DFT results

According to r²SCAN+rVV10, CdSiP2 (cadmium silicon diphosphide) (space group Pmc2_1) has an ε(0) of 11.7.